tBuCOOH adsorbed on bare Co(0001), non-dissociative adsorption, θ = 1.19 nm⁻²; r2SCAN+rVV10; energy cost of deforming the surface to its adsorbed geometry: 0.10 eV; E_def(adsorbate): 0.17 eV; interaction energy of the deformed adsorbate and surface: -1.36 eV; nonlocal correlation contribution to the adsorption energy (dispersion): -0.47 eV
atomic N adsorbed on dried amorphous SiO2, with strained, exposed Si and 1.4 free OH per nm², adsorbate loading of 0.69 per nm²; r2SCAN+rVV10 (remark: one small patch, and a learned potential made the glass; the surface is metastable, as it has a lower form; a bond of the surface opens); energy cost of deforming the surface to its adsorbed geometry: 2.94 eV; interaction energy of the deformed adsorbate and surface: -4.69 eV; nonlocal correlation contribution to the adsorption energy (dispersion): -0.06 eV; ΔZPVE upon adsorption: 0.10 eV; harmonic wavenumber of the highest-frequency adsorbate mode: 1039 cm⁻¹
Si(nPr)Cl3 adsorbed on bare TiN(100), non-dissociative adsorption, θ = 0.86 nm⁻²; r2SCAN+rVV10 (remark: at best metastable, as a reacted form is lower in r2SCAN+rVV10; a bond of the surface opens); energy cost of deforming the surface to its adsorbed geometry: 1.38 eV; E_def(adsorbate): 3.89 eV; interaction energy of the deformed adsorbate and surface: -7.17 eV; nonlocal correlation contribution to the adsorption energy (dispersion): -0.72 eV
atomic O adsorbed on bare Ir(111), coverage 0.98 per nm²; r2SCAN+rVV10; energy cost of deforming the surface to its adsorbed geometry: 0.18 eV; interaction energy of the deformed adsorbate and surface: -4.97 eV; nonlocal correlation contribution to the adsorption energy (dispersion): -0.12 eV; ΔZPVE upon adsorption: 0.08 eV; harmonic wavenumber of the highest-frequency adsorbate mode: 512 cm⁻¹
NF3 adsorbed on hydroxylated wurtzite ZnO(10-10), with 3.0 terminal OH, 3.0 bridging OH and 3.0 H2O per nm², coverage 0.75 per nm², intact; r2SCAN+rVV10 (remark: at best metastable, as a reacted form is lower in r2SCAN+rVV10); energy cost of deforming the surface to its adsorbed geometry: 0.00 eV; E_def(adsorbate): 0.00 eV; interaction energy of the deformed adsorbate and surface: -0.30 eV; nonlocal correlation contribution to the adsorption energy (dispersion): -0.18 eV; ΔZPVE upon adsorption: 0.02 eV; harmonic wavenumber of the highest-frequency adsorbate mode: 1037 cm⁻¹
NiCp2 adsorbed on Ru(0001), with a quarter layer of O in hcp hollows (2×2), non-dissociative adsorption, θ = 0.99 nm⁻²; r2SCAN+rVV10 (remark: partly dissociated, with a bond stretched by over 18%); energy cost of deforming the surface to its adsorbed geometry: 0.14 eV; E_def(adsorbate): 2.80 eV; interaction energy of the deformed adsorbate and surface: -4.46 eV; nonlocal correlation contribution to the adsorption energy (dispersion): -1.01 eV
SiHCl3 on the clean bixbyite Y2O3(111) surface, non-dissociative adsorption, θ = 0.52 nm⁻²; r2SCAN+rVV10 (remark: at best metastable, as a reacted form is lower in r2SCAN+rVV10); energy cost of deforming the surface to its adsorbed geometry: 0.87 eV; E_def(adsorbate): 2.64 eV; interaction energy of the deformed adsorbate and surface: -5.34 eV; nonlocal correlation contribution to the adsorption energy (dispersion): -0.36 eV; ΔZPVE upon adsorption: 0.03 eV; harmonic wavenumber of the highest-frequency adsorbate mode: 1750 cm⁻¹
MoCl5 on β-Si3N4(0001) with surface coverages of 6.0 OH/nm² and 6.0 NH/nm², non-dissociative adsorption, θ = 0.67 nm⁻²; r2SCAN+rVV10 (remark: the surface is metastable, as it has a lower form; a bond of the surface opens); energy cost of deforming the surface to its adsorbed geometry: 2.13 eV; E_def(adsorbate): 1.16 eV; interaction energy of the deformed adsorbate and surface: -4.78 eV; nonlocal correlation contribution to the adsorption energy (dispersion): -0.53 eV; ΔZPVE upon adsorption: 0.03 eV; harmonic wavenumber of the highest-frequency adsorbate mode: 417 cm⁻¹
H2S/Ge(111):Cl, with each top-layer Ge bonded to a single Cl, non-dissociative adsorption, θ = 0.80 nm⁻²; r2SCAN+rVV10; energy cost of deforming the surface to its adsorbed geometry: 0.00 eV; E_def(adsorbate): 0.00 eV; interaction energy of the deformed adsorbate and surface: -0.15 eV; nonlocal correlation contribution to the adsorption energy (dispersion): -0.08 eV; ΔZPVE upon adsorption: 0.03 eV; harmonic wavenumber of the highest-frequency adsorbate mode: 2705 cm⁻¹
MeSO3H adsorbed on hydroxylated monoclinic ZrO2(-111), with 4.5 bridging OH per nm², non-dissociative adsorption, θ = 0.75 nm⁻²; r2SCAN+rVV10 (remark: at best metastable, as a reacted form is lower in r2SCAN+rVV10; a bond of the surface opens); energy cost of deforming the surface to its adsorbed geometry: 0.51 eV; E_def(adsorbate): 0.48 eV; interaction energy of the deformed adsorbate and surface: -2.29 eV; nonlocal correlation contribution to the adsorption energy (dispersion): -0.27 eV
acetylacetone (enol) adsorbed on bare α-MoO3(010), coverage 0.77 per nm², intact; r2SCAN+rVV10; energy cost of deforming the surface to its adsorbed geometry: 0.06 eV; E_def(adsorbate): 0.02 eV; interaction energy of the deformed adsorbate and surface: -0.55 eV; nonlocal correlation contribution to the adsorption energy (dispersion): -0.31 eV
SF6 adsorbed on monolayer WSe2 (freestanding), non-dissociative adsorption, θ = 0.66 nm⁻²; r2SCAN+rVV10; energy cost of deforming the surface to its adsorbed geometry: 0.00 eV; E_def(adsorbate): 0.00 eV; interaction energy of the deformed adsorbate and surface: -0.22 eV; nonlocal correlation contribution to the adsorption energy (dispersion): -0.18 eV
NiCp2 adsorbed on fluorinated monoclinic HfO2(-111), with 18.3 F per nm², coverage 0.76 per nm², intact; r2SCAN+rVV10 (remark: the surface is metastable, as it has a lower form; a bond of the surface opens); energy cost of deforming the surface to its adsorbed geometry: 0.19 eV; E_def(adsorbate): 0.03 eV; interaction energy of the deformed adsorbate and surface: -0.93 eV; nonlocal correlation contribution to the adsorption energy (dispersion): -0.43 eV
SiMe3(NEt2) adsorbed on bare Cu2O(111), non-dissociative adsorption, θ = 0.81 nm⁻²; r2SCAN+rVV10 (remark: the surface is metastable, as it has a lower form); energy cost of deforming the surface to its adsorbed geometry: 0.74 eV; E_def(adsorbate): 0.42 eV; interaction energy of the deformed adsorbate and surface: -2.75 eV; nonlocal correlation contribution to the adsorption energy (dispersion): -0.66 eV
H2S on a single free h-BN sheet, non-dissociative adsorption, θ = 0.74 nm⁻²; r2SCAN+rVV10; energy cost of deforming the surface to its adsorbed geometry: 0.00 eV; E_def(adsorbate): 0.00 eV; interaction energy of the deformed adsorbate and surface: -0.17 eV; nonlocal correlation contribution to the adsorption energy (dispersion): -0.10 eV; ΔZPVE upon adsorption: 0.03 eV; harmonic wavenumber of the highest-frequency adsorbate mode: 2700 cm⁻¹
RuO4 on Cl-terminated Si0.5Ge0.5(100)-(2×1), with one Cl per dimer atom, non-dissociative adsorption, θ = 0.82 nm⁻²; r2SCAN+rVV10 (remark: one random arrangement of the alloy; at best metastable, as a reacted form is lower in r2SCAN+rVV10; a bond of the surface opens); energy cost of deforming the surface to its adsorbed geometry: 2.71 eV; E_def(adsorbate): 3.36 eV; interaction energy of the deformed adsorbate and surface: -8.10 eV; nonlocal correlation contribution to the adsorption energy (dispersion): -0.37 eV; ΔZPVE upon adsorption: 0.03 eV; harmonic wavenumber of the highest-frequency adsorbate mode: 996 cm⁻¹
adsorbed SiCl(CH3)3 on the bare (10-10) facet of AlN, non-dissociative adsorption, θ = 1.08 nm⁻²; r2SCAN+rVV10 (remark: at best metastable, as a reacted form is lower in r2SCAN+rVV10); energy cost of deforming the surface to its adsorbed geometry: 0.10 eV; E_def(adsorbate): 0.10 eV; interaction energy of the deformed adsorbate and surface: -1.24 eV; nonlocal correlation contribution to the adsorption energy (dispersion): -0.35 eV
C6H5NH2 on clean Ti(0001), non-dissociative adsorption, θ = 0.84 nm⁻²; r2SCAN+rVV10 (remark: the slab's magnetism is unchecked; the slab's magnetism is probably much exaggerated); energy cost of deforming the surface to its adsorbed geometry: 0.49 eV; E_def(adsorbate): 6.21 eV; interaction energy of the deformed adsorbate and surface: -10.80 eV; nonlocal correlation contribution to the adsorption energy (dispersion): -0.71 eV
H2/CoSi2(111), clean surface, Si-Co-Si trilayer termination, non-dissociative adsorption, θ = 0.91 nm⁻²; r2SCAN+rVV10 (remark: at best metastable, as a reacted form is lower in r2SCAN+rVV10); energy cost of deforming the surface to its adsorbed geometry: 0.00 eV; E_def(adsorbate): 0.00 eV; interaction energy of the deformed adsorbate and surface: -0.04 eV; nonlocal correlation contribution to the adsorption energy (dispersion): -0.03 eV; ΔZPVE upon adsorption: 0.03 eV; harmonic wavenumber of the highest-frequency adsorbate mode: 4391 cm⁻¹
F adatom on GaN(0001) with 3/4 of the top-layer Ga atoms capped by NH2 and 1/4 by NH3, adsorbate loading of 0.95 per nm²; r2SCAN+rVV10 (remark: the slab has an unscreened polarization field; at best metastable, as a reacted form is lower in r2SCAN+rVV10); energy cost of deforming the surface to its adsorbed geometry: 1.44 eV; interaction energy of the deformed adsorbate and surface: -3.55 eV; nonlocal correlation contribution to the adsorption energy (dispersion): -0.05 eV; ΔZPVE upon adsorption: 0.05 eV; harmonic wavenumber of the highest-frequency adsorbate mode: 347 cm⁻¹
EtNH2 adsorbed on bare cubic TaN(100), distorted, non-dissociative adsorption, θ = 0.65 nm⁻²; r2SCAN+rVV10 (remark: the thin slab distorts; the surface is metastable, as it has a lower form); energy cost of deforming the surface to its adsorbed geometry: 0.11 eV; E_def(adsorbate): 0.02 eV; interaction energy of the deformed adsorbate and surface: -1.76 eV; nonlocal correlation contribution to the adsorption energy (dispersion): -0.32 eV
HF adsorbed on bare Ni(111), coverage 1.20 per nm², intact; r2SCAN+rVV10; energy cost of deforming the surface to its adsorbed geometry: 0.02 eV; E_def(adsorbate): 0.01 eV; interaction energy of the deformed adsorbate and surface: -0.29 eV; nonlocal correlation contribution to the adsorption energy (dispersion): -0.09 eV; ΔZPVE upon adsorption: 0.02 eV; harmonic wavenumber of the highest-frequency adsorbate mode: 3733 cm⁻¹
BCl3* on rutile SnO2(110) fluorinated with 4.7 on-top and 4.7 bridging F per nm², non-dissociative adsorption, θ = 0.78 nm⁻²; r2SCAN+rVV10 (remark: at best metastable, as a reacted form is lower in r2SCAN+rVV10); energy cost of deforming the surface to its adsorbed geometry: 0.01 eV; E_def(adsorbate): 0.01 eV; interaction energy of the deformed adsorbate and surface: -0.44 eV; nonlocal correlation contribution to the adsorption energy (dispersion): -0.26 eV; ΔZPVE upon adsorption: 0.01 eV; harmonic wavenumber of the highest-frequency adsorbate mode: 957 cm⁻¹
CH4 adsorbed on fluorinated α-Al2O3(0001), with 15.3 bridging F per nm², coverage 0.73 per nm², intact; r2SCAN+rVV10; energy cost of deforming the surface to its adsorbed geometry: 0.00 eV; E_def(adsorbate): 0.00 eV; interaction energy of the deformed adsorbate and surface: -0.11 eV; nonlocal correlation contribution to the adsorption energy (dispersion): -0.08 eV; ΔZPVE upon adsorption: 0.02 eV; harmonic wavenumber of the highest-frequency adsorbate mode: 3151 cm⁻¹